DFT results

According to RPBE, coherently strained Co on Ag(100) (remark: the same calculation in r2SCAN+rVV10 missed its lab check on wetting) has a formation energy per atom of monolayer 1 relative to the unstrained bulk metal (negative = wetting) of 1.54 eV, a ΔE_f (ML 2) per atom vs. unstrained bulk metal of -0.26 eV, a ΔE_f (ML 3) per atom vs. unstrained bulk metal of 0.27 eV, a Δγ = (E_ML/sub − E_sub − N E_bulk)/A of 2.79 J m-2, a binding energy per atom of the first monolayer relative to free atoms (positive = bound) of 2.81 eV and a ΔE_bury per atom (first ML beneath one substrate layer) of -0.50 eV.